DFT results

orthorhombic WMnGa$_2$O$_8$ (100) surface (Cmmm, No. 65), 9.5 Å thick by DFT (r2SCAN) → work function Φ 7.1 eV
Ti4Ta2C5 (C2/m), (110) surface, 13.3 Å film by hybrid DFT (HSE06) → work function Φ 3.0 eV
monoclinic SnIrTe$_4$ (010) surface (C2/m, No. 12), 6.1 Å thick by DFT (PBEsol) → work function Φ 4.9 eV
Al$_2$Mo$_2$Ti, (100) thin film, approximately 10 Å thick, indexed in the ordered unit cell, with Ge on the outermost Al sites by optB88-vdW → work function Φ 4.3 eV
Ti2TaC2N (P-3m1), (10-10) surface, 10.6 Å film by WC → work function Φ 3.7 eV
BaSr2Pd2 (Cmc21), (100) surface, 6.7 Å film by DFT (r2SCAN) → work function Φ 2.5 eV
α-VSr$_2$O$_4$ (001) surface, 12.6 Å thick by DFT (r2SCAN) → work function Φ 2.0 eV
rhombohedral AlHf$_2$N (11$\bar{2}$0) surface (R$\bar{3}$m, No. 166), 9.5 Å thick by DFT (r2SCAN) → work function Φ 3.3 eV